Simulation summary

Task: estimate the DFT-r2SCAN result for Hf4ZnInC2 [#187].
Answer: cell volume per atom 17.0 Å³ per atom

Task: estimate the DFT-r2SCAN result for Y3Mg2Au4 [#38].
Answer: per-atom electron population of the occupied Y(4d) states 2.2, occupied Y 4d band center relative to the Fermi level -2.34 eV, per-atom electron population of the occupied Au(5d) states 9.6 and occupied Au 5d band center relative to the Fermi level -5.07 eV

Task: estimate the DFT-r2SCAN result for Zr2Si [#139].
Answer: mean Bader atomic volume of zirconium 16.6 Å³ and mean Bader atomic volume of silicon 25.2 Å³

Q: What does DFT-r2SCAN give for Y3SeS2 [#71]?
A: The average Y Bader charge is 1.71 e, the average Se Bader charge is -1.62 e and the average S Bader charge is -1.75 e.

Task: estimate the DFT-HSE06 result for CsTl4Br5 [Immm].
Answer: theoretical direct band gap 3.28 eV, theoretical Eg (with SOC) 2.98 eV and theoretical minimum direct band gap with spin-orbit coupling 3.02 eV

Q: What does DFT-r2SCAN give for Ca2Ag3Zn2 [#12]?
A: The elastic stiffness C46 is 3.6 GPa.

Q: What does DFT-r2SCAN give for BaDy2PdO5 [P4/mbm]?
A: The B/G ratio is 2.10, the vl is 5.32 km/s, the transverse sound velocity is 2.87 km/s, the mean sound velocity vm is 3.21 km/s, the Debye temperature TD is 398 K and the lower limit of lattice thermal conductivity is 1.1 W/(m·K).

Q: What does r2SCAN+rVV10 give for Cs2PdPo2 [Immm]?
A: The electron density-of-states effective mass is 1.8 m₀, the effective conduction band density of states (300 K) is 6.1e+19 cm⁻³, the energy of the next conduction band above the lowest one is 2.12 eV, the mh* is 0.57 m₀, the m*_DOS,h is 1.7 m₀ and the effective density of states at the valence band edge at 300 K is 5.5e+19 cm⁻³.